Simulation summary

We ran PBEsol on In₂AlP₂As [I4̄m2, No. 119] and found that its calculated bandgap energy is 0.85 eV.
When ordered Hf₀.₂₅Zr₀.₂₅Ti₀.₅GeSi [C222, No. 21] is calculated with r2SCAN, the mean atomic volume is 16.0 Å³/atom.
When tungsten substituting for tantalum in ordered LiTa₀.₅Nb₀.₅O₃ [R3, No. 146] (substituted fraction x = 1/4) is calculated with r2SCAN (remark: doubtful), the total spin magnetic moment of the cell is 0.333 μ_B and the largest single-site spin moment (m_max) is 0.190 μ_B.
When Ta substituting for Hf (next to 6 Se) in HfSeTe [P-6m2] (1 in 8) is calculated with LDA, the density of states within about 0.4 eV of the Fermi energy is 0.568 states/eV per atom.
We ran PBEsol on a neutral boron vacancy in WB₄ (tungsten tetraboride) [Immm, No. 71] (+1.5% biaxial strain in the (001) plane, 40-atom supercell) and found that its mean outward NN displacement Δr around the defect is 0.097 Å and its largest atomic shift in the host crystal is 0.206 Å.
We ran PBEsol on the (11-20) surface of ScAlO3 [R3c] (10.1 Å film) and found that its average nearest-neighbor distance is 1.898 Å, its slab thickness between the outermost nuclei is 9.209 Å and its closest atom–atom distance is 1.809 Å.
When a (112̄0) slab of In₂AlAs₃ [P3m1, No. 156] (4.2-Å-thick slab) is calculated with PBE (remark: doubtful: it includes the strain energy of another functional's geometry), the E_surf is 0.39 J/m2.
We ran MACE-MPA-0 (machine-learned potential) on ordered Mg₀.₅Cd₀.₅Te [I4̄2d, No. 122] and found that its Voigt–Reuss–Hill shear modulus is 11.87 GPa, its E_VRH is 31.76 GPa, its elastic stiffness coefficient c11 is 42.14 GPa, its elastic stiffness coefficient c12 is 27.95 GPa, its elastic stiffness coefficient c13 is 28.11 GPa and its elastic stiffness coefficient c33 is 41.29 GPa.
When the (11-20) surface of Cd2MgS3 [P3m1] (4.1 Å film) is calculated with optB86b-vdW, the E_vac − E_VBM is 6.31 eV.
We ran PBEsol on a thin film exposing the (100) face of HfO₂ (hafnium oxide) (approximately 10 Å thick, with Se on the outermost O sites) and found that its E_vac − E_VBM is 5.63 eV.
We ran PET-OMAD-S (machine-learned potential) on the (110) surface of CsCl-type CsI [Pm-3m] (9.6 Å film) and found that its E_surf is 0.11 J/m2.
When the (100) surface of InGa2N3 [Cmc21] (10.0 Å film) is calculated with PBE, the average nearest-neighbor distance is 1.954 Å, the slab thickness between the outermost nuclei is 8.601 Å and the closest atom–atom distance is 1.852 Å.
We ran PBEsol on Cs₂PbSnBrCl₅ [P4/mmm, No. 123] (remark: doubtful: the cell and its end members may not have kept one structure) and found that its alloy formation enthalpy from the P4/mmm parent compounds Cs₂PbSnBr₆ and Cs₂PbSnCl₆ is 1.786 meV per atom.
When a neutral niobium vacancy in Nb₆BiSb [Pm3̄, No. 200] (simulation box of 32 atoms) is calculated with PBEsol, the density of states within about 0.4 eV of the Fermi energy is 0.702 states/eV per atom.
When ordered MoS₁.₅Se₀.₅ [Pmn2₁, No. 31] is calculated with PBE+D3(BJ), the formation energy from the elements is -0.92 eV/atom.
When a nanosheet of ordered ZrSnSe₂.₅S₁.₅ is calculated with PET-MAD-S 1.6 (machine-learned potential), the formation energy from the elements is -1.01 eV/atom.
When Hf2TeSe3 [P-3m1] is calculated with PBE, the density of states within about 0.4 eV of the Fermi energy is 0.157 states/eV per atom.
We ran PW91 on a (1 1 0) slab of TiRu₂Cu [P4/mmm, No. 123] (4.3-Å-thick slab) and found that its density of states within about 0.2 eV of the Fermi energy is 0.960 states/eV per atom.
When a (101̄1) slab of Pt₃Pd₂ [R3̄m, No. 166] (7.1-Å-thick slab) is calculated with PBE, the work function φ is 5.32 eV.
We ran PBE on cadmium substituting for indium (site 4 of 6) in In₃As₂Sb [Cm, No. 8] (8.33% Cd doping) and found that its calculated HOMO-LUMO gap is 0.000 eV.
When a (101̄0) slab of wurtzite mercury telluride [P6₃mc, No. 186] (16.0-Å-thick slab) is calculated with revPBE, the E_vac − E_VBM is 4.72 eV. As measured, HgTe (F-43m) has an ionisation energy of 5.5 eV (photoelectric threshold).
We ran SCAN on a neutral Ge vacancy in diamond-cubic Ge [Fd-3m] (32-atom cell, from the pure elements) (remark: doubtful: it includes the strain energy of another functional's geometry) and found that its formation energy is 3.26 eV. Measurements on Ge (Fd-3m) find a vacancy formation energy of 2 eV (quenching).
When a nanosheet of GeBiSbTe₄ [R3m, No. 160] (number of layers: 2) is calculated with r²SCAN+rVV10 (remark: doubtful), the E_vac − E_VBM is 4.34 eV.
We ran B3LYP on Si₂GeO₆ [C222, No. 21] (remark: doubtful: it includes the strain energy of another functional's geometry) and found that its alloy formation enthalpy from the P6222 parent compounds SiO₂ and GeO₂ is 3.174 meV per atom.